PbCdSeTe in P1, no. 1, substitutional In impurity at the Pb site (In(Pb)) (next to 3 Se), 1 out of 9; DFT-HSE06; calculated max. energy gap near E_F 0.325 eV; calculated ε(lowest unoccupied) − ε(highest occupied) 0.000 eV
MgAg₅Ga₆ in C2/m, no. 12; DFT-PBEsol; average DOS within approximately ±0.4 eV of the Fermi level 0.332 states/eV per atom
YLuO₃ in R3c, no. 161; HSEsol; calculated direct band gap 5.928 eV
Ni₃Au₂CuSn₆ (101̄0) in P3̄m1, no. 164, slab thickness = 10.6 Å; DFT (LDA); calculated band gap 0.00 eV
TaIrZn₂ in F4̄3m, no. 216, substitutional Al impurity at the Zn site (Al(Zn)) (next to 4 Ir and 4 Zn), 1 out of 16; DFT (LDA) (remark: doubtful); total spin magnetic moment of the cell 0.004 μB; max. atomic spin moment m_s 0.000 μB
Nb6InGa in Pm-3; MS-B86bl; average DOS within approximately ±0.4 eV of the Fermi level 1.247 states/eV per atom; E_mix (ref. Nb₃In and Nb₃Ga, both Pm3̄n) 10.85 meV atom⁻¹
AuAgSn₄ in C2/m, no. 12, substitutional Ge impurity at the Sn site (Ge(Sn)), 1 out of 16; PET-OMat-S (machine-learned potential) (remark: doubtful); energy of substitution 0.38 eV
perovskite calcium metastannate, substitutional Ta impurity at the Sn site (Ta(Sn)), 1 out of 8; DFT (LDA) (remark: doubtful: it includes the strain energy of another functional's geometry); energy of substitution -4.09 eV
Mg₂PbF₆ (112̄0) in P3̄1m, no. 162, slab thickness = 10.6 Å; HSEsol; calculated band gap 6.61 eV
AgCu₉ (110) in Pmmm, no. 47, slab thickness = 8.3 Å; DFT-r2SCAN; WF 4.72 eV
Ga3AlP3As in Pm, neutral Ga-on-P antisite (next to 2 Al and 2 Ga), 32-atom cell, from the pure elements; WC (remark: doubtful: it includes the strain energy of another functional's geometry); E_form 3.08 eV
Sn₄Ge₅Si₇ in P3m1, no. 156, substitutional Pb impurity at the Si site (Pb(Si)) (site 5 of 7), 1 out of 21; SOGGA; calculated ε(lowest unoccupied) − ε(highest occupied) 0.000 eV
AuIn₄Sb (112̄0) in R3̄m, no. 166, slab thickness = 9.2 Å; DFT-HSE06 (remark: doubtful: it includes the strain energy of another functional's geometry); specific surface energy 0.41 J/m²
DyTlSe₂ in R3̄m, no. 166; PBEsol+SOC; average DOS within approximately ±0.2 eV of the Fermi level 1.797 states/eV per atom; max. atomic spin moment m_s 4.622 μB; largest magnitude of the atomic orbital moment μ_L 2.979 μB
Mo₂Ga₂C in P6₃/mmc, no. 194; HSE12s; average DOS within approximately ±0.4 eV of the Fermi level 0.330 states/eV per atom
V₃S₄ (trivanadium tetrasulfide) in P6₃/m, no. 176, substitutional Cl impurity at the S site (Cl(S)) (4-fold site), 1 out of 16; optB88-vdW (remark: doubtful: it includes the strain energy of another functional's geometry); energy of substitution 0.21 eV